Simulation summary

crystal  symmetry  theory  net magnetic moment μ [Bohr magnetons per atom]
NaMnH4  Cmmm  PBEsol  0.5